rhombohedral TlO3Cl (No. 160), neutral thallium vacancy defect, cell size N_atoms = 35 by r2SCAN → computed widest gap near the Fermi level 5.035 eV, computed gap between filled and empty levels 0.000 eV
tetragonal PtF4 (No. 109) by HSE06 (remark: doubtful: two programs disagree under PBEsol) → mean distance to the nearest neighbour 1.906 Å, lattice constant a 6.693 Å
cubic Cs2RuCl6 (No. 225), (110) surface, 3.6 Å thin film by SevenNet-l3i5 (machine-learned potential) → surface energy 0.10 J/m²
orthorhombic Li4CuNCl2 (No. 71), (100) surface, 7.2 Å thin film by r2SCAN → surface energy 0.90 J/m²
triclinic V2CrS6 (No. 2), indium-for-chromium substitution, 1/4 substitution by SOGGA11 → density of states within about 0.4 eV of the Fermi level 0.517 states/eV per atom, spin polarisation near the Fermi level 5.73 %, net spin moment of the cell 6.322 μB, largest spin moment on one atom 2.234 μB
trigonal MgZrPd (No. 157) by r2SCAN → lattice constant a 7.395 Å, lattice constant c 3.606 Å
orthorhombic IrRh (No. 59), (110) surface, 11.0 Å thin film by SevenNet-l3i5 (machine-learned potential) → surface energy 1.89 J/m²
monoclinic Pd2PtCu2 (No. 6) by EAM (force field) → bulk modulus 173 GPa